Crystal  Case  Functional  Remark  Fluorine binding energy (positive when bound, relative to the free atom) for E_F at the top of the valence band of amorphous InGaZnO4 [eV]  Energy required to remove the F atom to a free atom, with the Fermi level at midgap of amorphous InGaZnO4 [eV]  Energy released on binding a free F atom, with the Fermi level at the conduction-band minimum of amorphous InGaZnO4 [eV]
Sn_Ga + F near the interface of amorphous Al2O3 on amorphous InGaZnO4  0.6 angstroms inside the InGaZnO4 (amorphous) from interface 1  r2SCAN  one site in one model; the passivant doesn't stay bonded at the defect; its depth differs with its charge; not checked against measurements  2.80  3.55  4.31